Simulation summary

- BH2OC(CF3)(CHC(CF3)(O)) adsorbed on the Ir (211) facet: rev-vdW-DF2 (remark: a bond is so stretched that an adsorbate may be little more than its pieces; some starts fell apart, so it may be short-lived) minimum bond length from adsorbed-species boron to surface iridium 2.08 Å, minimum bond length from adsorbed-species hydrogen to surface iridium 1.64 Å, minimum bond length from adsorbed-species carbon to surface iridium 2.11 Å, minimum bond length from adsorbed-species oxygen to surface iridium 2.06 Å, intramolecular B–H bond length of the adsorbed species 1.20 Å, intramolecular B–O bond length of the adsorbed species 1.37 Å